compound & space group & case & method & result \\
\hline
CaRu2P2 & Fmmm & - & HSE06 & density of states within about 0.4 eV of the Fermi level 0.222 states/eV per atom \\
Ni5Pd3Ag2 & C2 & - & r²SCAN & density of states within about 0.4 eV of the Fermi level 0.808 states/eV per atom; spin polarisation near the Fermi level -64.43 %; highest zone-centre vibration of the computed cell 255.0 cm⁻¹; largest spin moment on one atom 0.913 μB; energy of mixing from Pd4Ag and Ni4Ag in the Immm structure 37.20 meV/atom \\
ordered Ba0.25Sr0.75PtNi & Pmm2 & - & r²SCAN & density of states within about 0.4 eV of the Fermi level 0.635 states/eV per atom; highest zone-centre vibration of the computed cell 189.1 cm⁻¹; energy of mixing from SrPtNi and BaPtNi in the Imma structure 7.016 meV/atom \\
Zr4V3CrGe4 & C2/m & at 10 GPa & r²SCAN & density of states within about 0.4 eV of the Fermi level 0.439 states/eV per atom \\